According to PET-MAD-S 1.6 (machine-learned potential), ZrTaSi in I4/mmm (+4.5% shear strain between [001] and [100]) has an energy relative to the unstrained cell of 9.057 meV/atom and a shear stress of 3.615 GPa.